Computed values

1. tetragonal Hg₂In₃ (space group #139): r2SCAN V/N 25.5 Å^3/atom
2. monoclinic Cs₂Ni₂O₃ (space group #12): HSE06 V/N 26.1 Å^3/atom
3. orthorhombic AlGe₃Sb (space group #62): HSE06+D3 V/N 24.5 Å^3/atom
4. trigonal K₃SrSi₈ (space group #164): r2SCAN V/N 24.8 Å^3/atom